monoclinic K2AuAl3Te6 (C2/c), temperature: 300 by DFT (r2SCAN) → lattice thermal conductivity in its best direction at 300 K by the Boltzmann equation in r2SCAN 0.48 W/(m K), mean lattice thermal conductivity with one isotope of each element at 300 K by the Boltzmann equation in r2SCAN 0.38 W/(m K), share of the heat-carrying phonons' scattering that is by four-phonon collisions at 300 K by the Boltzmann equation in r2SCAN 18.1 %, free path beyond which half of the heat is carried at 300 K by the Boltzmann equation in r2SCAN 23.5 nm, lattice thermal conductivity along a at 300 K by the Boltzmann equation in r2SCAN 0.48 W/(m K), lattice thermal conductivity along b at 300 K by the Boltzmann equation in r2SCAN 0.43 W/(m K)
orthorhombic AgTaTeO6 (Pna21) by hybrid DFT (HSE06) → calculated band gap 2.78 eV
triclinic Y7Ta3O18 (P-1) by r²SCANh → calculated least direct gap 4.51 eV, calculated band gap with spin-orbit coupling 4.31 eV, density 6.79 g/cm³, energy above competing phases 30 meV/atom
cubic KSbTe2 (Fd-3m) by DFT (r2SCAN) → formation energy -0.59 eV/atom
monoclinic LiYMgMoN4 (Pc) by DFT (r2SCAN) (remark: without LO-TO splitting) → highest zone-center phonon 865 cm-1
C-type thulium oxide, wavelength: 213, thickness: 1200, diameter: 40, bias: 3, gap: HSE06, bands: semilocal by HSE06, without spin-orbit coupling (remark: 4f levels left out) → calculated band gap in the photodiode 5.63 eV
tetragonal BeB2CN4 (I-4) by DFT (r2SCAN) → volume 6.0 Å³/atom
orthorhombic TaRe2B (Cmcm), neutral vacancy on the boron sublattice by r²SCAN with the RPA's correction → energy of a vacancy of the most electronegative element with the RPA's correction 2.78 eV
(1 0 1)-oriented orthorhombic Ra2Pb surface (Pnma) by DFT (r2SCAN) → work function 2.51 eV
monoclinic Ag2Ga2TeS3 (C2) by hybrid DFT (HSE06) → calculated least direct gap 1.90 eV, density 5.04 g/cm³, energy above competing phases 26 meV/atom
monoclinic Sr3Be4Si4B4O21 (P21) by G0W0 from r²SCAN (with r²SCAN's spin-orbit coupling added) → calculated least direct gap by G0W0 with spin-orbit coupling 9.40 eV, calculated excess of the least direct gap over the band gap by G0W0 with spin-orbit coupling 0.27 eV
hexagonal Cr2MoCN2 (P63/mmc) by DFT (r2SCAN) → magnetic moment 0.00 μB/atom
tetragonal ZnMoO4 (zinc molybdate) (I-4) by DD-r²SCANH with spin-orbit coupling → calculated band gap 8.64 eV [expt.: ZnMoO4 (wolframite, P2/c): band gap 3.22 eV]
monoclinic LuCu6Ta7O22 (C2) by r²SCAN+U → shear modulus 58 GPa, Young's modulus 157 GPa
Ti6Ge2N9 (P-3m1) by DFT (r2SCAN) → volume 10.4 Å³/atom
Ca4Tm9O8H4F15 (P63mc) by hybrid DFT (HSE06) (remark: 4f levels left out) → calculated least direct gap 3.18 eV
rhombohedral Ti2SiC3 (R3m) by DFT (r2SCAN) → formation energy -0.54 eV/atom
tetragonal PtHg2 (P4/mmm) by DFT (r2SCAN) → resistivity at 300 K of a square wire 8 nm wide in r2SCAN 22.3 μΩ cm
rhombohedral Y2CS (R-3m), wavelength: 850, thickness: 600, diameter: 5, bias: 1.2, gap: HSE06, bands: hse06 by a photodiode's simulation (drift-diffusion, with HSE06's gap and carriers and r²SCAN's spectrum) → photodiode bandwidth 55.50 GHz, quantum efficiency at 850 nm 100 %, bandwidth-efficiency product 55.50 GHz, saturation current density 19668.0 A/cm²
monoclinic Mg3TiVN5 (P21) by DFT (r2SCAN) → shear modulus 61 GPa, Young's modulus 160 GPa
orthorhombic Li2RhH3 (Immm), spin-orbit: if heavy by linear response in r²SCAN → electron-phonon coupling λ 0.38
monoclinic WAl4 (Cm) by r²SCAN, from the Fermi surface → mean plasma frequency 2.24 eV
cubic GdW2O6N (Pa-3) by DFT (r2SCAN) → bulk modulus 56 GPa
(1 1 2)-oriented tetragonal Hf2Ni surface (I4/mcm), without spin polarization by DFT (r2SCAN) → surface energy 2.13 J/m2